Calculated properties

Ge1 Mg1 O6 Sc2 (space group R3) by DFT (r2SCAN) (remark: doubtful) → direction-averaged hole mass m$_h$ (harmonic mean) 2.346 m0
ordered In$_{0.5}$Ga$_{0.5}$S$_{0.75}$Se$_{0.25}$ (space group P3m1) by PBEsol+D3(BJ) → direction-averaged hole mass m$_h$ (harmonic mean) 0.346 m0, modulus of rigidity (Hill average) 21.29 GPa, isotropic Young's modulus in the Voigt–Reuss–Hill (VRH) scheme 53.97 GPa, second-order elastic constant C$_{11}$ 92.28 GPa, second-order elastic constant C$_{12}$ 29.56 GPa
CsRb7Te4 (space group Pm) by r2SCAN+D3(BJ) → direction-averaged hole mass m$_h$ (harmonic mean) 1.611 m0
SrBaO4 (space group C2/m) by DFT (r2SCAN) → direction-averaged hole mass m$_h$ (harmonic mean) 2.981 m0
As1 Br6 K2 Tl1 (space group R3) by DFT (PBEsol) → direction-averaged hole mass m$_h$ (harmonic mean) 0.230 m0, modulus of rigidity (Hill average) 5.67 GPa, isotropic Young's modulus in the Voigt–Reuss–Hill (VRH) scheme 15.30 GPa, second-order elastic constant C$_{11}$ 27.06 GPa, second-order elastic constant C$_{12}$ 16.28 GPa
Be1 S2 Zn1 (space group P$\bar{4}$m2) by SG4 → direction-averaged hole mass m$_h$ (harmonic mean) 0.432 m0, modulus of rigidity (Hill average) 45.46 GPa, isotropic Young's modulus in the Voigt–Reuss–Hill (VRH) scheme 116.4 GPa, structural energy difference relative to the I$\bar{4}$2d form 20.24 meV atom⁻¹, ν$_{VRH}$ 0.281
Au1 Cs3 S1 Se1 (space group R3c) by DFT (r2SCAN) → direction-averaged hole mass m$_h$ (harmonic mean) 2.158 m0
Na1 S1 Se1 Y1 (space group R3m) by TASK → direction-averaged hole mass m$_h$ (harmonic mean) 0.654 m0